Crystal, Symmetry, Case, Functional, Result
Sb8Te3, No. 166, -, "r²SCAN+D4, with independent particles", k_film(248 nm) 2.01; Re(ñ) of the film at 248 nm 0.96
PdAu2Ga3, No. 26, -, r2SCAN, mass per unit volume 11.72 g cm⁻³; formation energy ΔE_cp relative to the most competing phases 30 meV atom⁻¹; E_coh per atom 3.58 eV atom⁻¹; density of states at the Fermi level 0.21 per eV per atom
Zr5Te6, P-3m1, (10-10) surface, PBEsol, specific surface energy 0.8 J m-2
1T-PtSe2, -, -, optB86b-vdW, formation enthalpy -0.4 eV atom⁻¹
NbI4(130) slab, No. 36, -, r²SCAN+rVV10, specific surface energy 0.3 J m-2
InGeTe, No. 166, -, PBEsol, mean atomic volume 31 A^3/atom
KBi2, Fd-3m, -, r²SCAN+rVV10, mass per unit volume 7.17 g cm⁻³; formation energy ΔE_cp relative to the most competing phases -41 meV atom⁻¹; E_coh per atom 2.36 eV atom⁻¹; density of states at the Fermi level 0.38 per eV per atom
defect chalcopyrite HgIn2Te4, -, -, HSE06, assured electron DOS mass m_de calculated with the HSE06 hybrid functional 0.11 m_0
TaW2C2, No. 166, -, "the bands' velocities (r²SCAN, with PBEsol's spin-orbit correction)", "plasma frequency (r2SCAN, with any SOC correction) 5.70 eV"
Sc3InS6, I41/amd, -, HSE06, theoretical E_gap 1.9 eV
NiIrF6, No. 148, -, r2SCAN, modulus of elasticity in shear 31 GPa; E-modulus 76 GPa
ordered CdGe0.5Si0.5P2, No. 82, -, "r²SCAN with the gap of HSE06, with independent particles", k_film(193 nm) 2.58; Re(ñ) of the film at 193 nm 1.89